PBEsol run on C5TaW4 (P-6m2), biaxially strained by +4.5% in the (0001) plane finished: density of states within about 0.2 eV of the Fermi energy = 0.290 states/eV per atom, strain-induced change in total energy = 101.9 meV per atom, direction-averaged in-plane stress σ_ip (positive for tension) = 31.80 GPa
r2SCAN run on HfSi2 (hafnium disilicide) (I4/mmm) finished: density of states within about 0.2 eV of the Fermi energy = 0.579 states/eV per atom, mean carrier speed at the Fermi energy = 6.143 10⁵ m/s, ΔE relative to Cmcm = 280.2 meV per atom